* BBa₃O₃P [P6₃/mmc, hexagonal]: Boltzmann equation in r2SCAN proportion of the phonon thermal conductivity due to interband tunnelling at 300 K in r2SCAN 8.70 %, κL anisotropy (max/min) at 300 K from the r²SCAN phonon BTE 1.20, smallest principal value of the lattice thermal conductivity tensor at 300 K from the Boltzmann transport equation with r²SCAN 1.53 W/m-K, mean phonon Γ/ω (r2SCAN, 300 K) 4.3 %, average lattice thermal conductivity at 300 K from the Boltzmann transport equation with r2SCAN 1.73 W/m-K
* CaEuTbNbO6 [P-1]: Boltzmann equation in r2SCAN proportion of the phonon thermal conductivity due to interband tunnelling at 300 K in r2SCAN 23.98 %, mean phonon Γ/ω (r2SCAN, 300 K) 3.7 %
* C₂Pr₂Te [C2/c, monoclinic]: Boltzmann equation in r2SCAN proportion of the phonon thermal conductivity due to interband tunnelling at 300 K in r2SCAN 4.94 %, mean phonon Γ/ω (r2SCAN, 300 K) 3.0 %
* dolomite-type C₂MgO₆Sr: Boltzmann equation in r2SCAN proportion of the phonon thermal conductivity due to interband tunnelling at 300 K in r2SCAN 17.46 %, κL anisotropy (max/min) at 300 K from the r²SCAN phonon BTE 1.33, smallest principal value of the lattice thermal conductivity tensor at 300 K from the Boltzmann transport equation with r²SCAN 1.94 W/m-K, mean phonon Γ/ω (r2SCAN, 300 K) 5.6 %, average lattice thermal conductivity at 300 K from the Boltzmann transport equation with r2SCAN 2.37 W/m-K
* Cu2MgSiTeSe3 [Cm]: Boltzmann equation in r2SCAN proportion of the phonon thermal conductivity due to interband tunnelling at 300 K in r2SCAN 2.31 %, κL anisotropy (max/min) at 300 K from the r²SCAN phonon BTE 1.17, smallest principal value of the lattice thermal conductivity tensor at 300 K from the Boltzmann transport equation with r²SCAN 4.08 W/m-K, mean phonon Γ/ω (r2SCAN, 300 K) 2.2 %, average lattice thermal conductivity at 300 K from the Boltzmann transport equation with r2SCAN 4.37 W/m-K
* Cu2ZnSiTe2S2 [C2]: Boltzmann equation in r2SCAN proportion of the phonon thermal conductivity due to interband tunnelling at 300 K in r2SCAN 1.34 %, κL anisotropy (max/min) at 300 K from the r²SCAN phonon BTE 1.06, smallest principal value of the lattice thermal conductivity tensor at 300 K from the Boltzmann transport equation with r²SCAN 5.74 W/m-K, mean phonon Γ/ω (r2SCAN, 300 K) 2.4 %, average lattice thermal conductivity at 300 K from the Boltzmann transport equation with r2SCAN 5.89 W/m-K
* GeS₄Sr₂ [Ama2, orthorhombic]: Boltzmann equation in r2SCAN proportion of the phonon thermal conductivity due to interband tunnelling at 300 K in r2SCAN 30.98 %, κL anisotropy (max/min) at 300 K from the r²SCAN phonon BTE 1.08, smallest principal value of the lattice thermal conductivity tensor at 300 K from the Boltzmann transport equation with r²SCAN 0.56 W/m-K, mean phonon Γ/ω (r2SCAN, 300 K) 5.2 %, average lattice thermal conductivity at 300 K from the Boltzmann transport equation with r2SCAN 0.58 W/m-K
* O₃Sr [Aea2, orthorhombic]: Boltzmann equation in r2SCAN proportion of the phonon thermal conductivity due to interband tunnelling at 300 K in r2SCAN 11.35 %, κL anisotropy (max/min) at 300 K from the r²SCAN phonon BTE 1.15, smallest principal value of the lattice thermal conductivity tensor at 300 K from the Boltzmann transport equation with r²SCAN 2.26 W/m-K, mean phonon Γ/ω (r2SCAN, 300 K) 7.5 %, average lattice thermal conductivity at 300 K from the Boltzmann transport equation with r2SCAN 2.47 W/m-K
* Ca₂GeO₄ [Imma, orthorhombic]: Boltzmann equation in r2SCAN proportion of the phonon thermal conductivity due to interband tunnelling at 300 K in r2SCAN 8.35 %, κL anisotropy (max/min) at 300 K from the r²SCAN phonon BTE 1.36, smallest principal value of the lattice thermal conductivity tensor at 300 K from the Boltzmann transport equation with r²SCAN 6.70 W/m-K, mean phonon Γ/ω (r2SCAN, 300 K) 1.5 %, average lattice thermal conductivity at 300 K from the Boltzmann transport equation with r2SCAN 7.53 W/m-K [lab value: Ca2GeO4 (cunyite, Pnma): thermal conductivity 0.03 W/(cm K) (298 K, Cr4+-doped laser crystal)]
* O₆SbScZn₂ [R3, rhombohedral]: Boltzmann equation in r2SCAN proportion of the phonon thermal conductivity due to interband tunnelling at 300 K in r2SCAN 9.45 %, κL anisotropy (max/min) at 300 K from the r²SCAN phonon BTE 1.03, smallest principal value of the lattice thermal conductivity tensor at 300 K from the Boltzmann transport equation with r²SCAN 4.57 W/m-K, mean phonon Γ/ω (r2SCAN, 300 K) 2.7 %, average lattice thermal conductivity at 300 K from the Boltzmann transport equation with r2SCAN 4.67 W/m-K
* O₇Si₂SrTi [Cmcm, orthorhombic]: Boltzmann equation in r2SCAN proportion of the phonon thermal conductivity due to interband tunnelling at 300 K in r2SCAN 13.3 %, κL anisotropy (max/min) at 300 K from the r²SCAN phonon BTE 2.48, smallest principal value of the lattice thermal conductivity tensor at 300 K from the Boltzmann transport equation with r²SCAN 2.15 W/m-K, mean phonon Γ/ω (r2SCAN, 300 K) 2.5 %, average lattice thermal conductivity at 300 K from the Boltzmann transport equation with r2SCAN 4.25 W/m-K
* ordered Hg₀.₇₅Cd₀.₂₅Te [P4̄3m, cubic]: Boltzmann equation in r2SCAN proportion of the phonon thermal conductivity due to interband tunnelling at 300 K in r2SCAN 10.84 %, mean phonon Γ/ω (r2SCAN, 300 K) 6.4 %